Simulation summary

| compound | system | method | remark | result |
|---|---|---|---|---|
| bare W(110) | tricarbonyl(cycloheptatriene)molybdenum adsorbed on a full inhibitor layer of trimethoxy(propyl)silane (bound by Si(nPr)(OMe)3 → SiC5H13O2* + CH2O* + ½ H2; 2.0 per nm²), 1.48 nm² cell, gas at 10 Pa | transition-state theory on rev-vdW-DF2//r2SCAN+rVV10 | not checked against measurements; with estimated vibrations | log10 of the equilibrium fractional coverage by the intact molecule at 250 °C, ignoring reactions -7.4 |
| a-HfO₂ with an OH site density of 6.7 sites/nm² | diethyl disulfide adsorbed, 1.19 nm² cell, gas at 10 Pa | transition-state theory on r2SCAN+rVV10 | not checked against measurements; one patch of a glass that a learned potential made | log10 of the equilibrium fractional coverage by the intact molecule at 250 °C, ignoring reactions -2.0 |
| a-Al₂O₃ with an OH site density of 7.2 sites/nm² | WF6 adsorbed on a full inhibitor layer of aniline (bound by aniline + OH* → C6H6N* + H2O; 4.5 per nm²), 1.11 nm² cell, gas at 10 Pa | transition-state theory on r2SCAN+rVV10 | not checked against measurements; one patch of a glass that a learned potential made; the slab has a lower form; with estimated vibrations | log10 of the equilibrium fractional coverage by the intact molecule at 400 °C, ignoring reactions -10.2 |
| amorphous SiO2 with 4.1 OH per nm² | tricarbonyl(trimethylenemethane)ruthenium adsorbed on a full inhibitor layer of butylphosphonic acid (bound by BuPO3H2 + OH* → PC4H10O3* + H2O; 3.4 per nm²), 1.45 nm² cell, gas at 10 Pa | transition-state theory on rev-vdW-DF2//r2SCAN+rVV10 | not checked against measurements; one patch of a glass that a learned potential made; the slab has a lower form; with estimated vibrations | log10 of the equilibrium fractional coverage by the intact molecule at 250 °C, ignoring reactions -9.2 |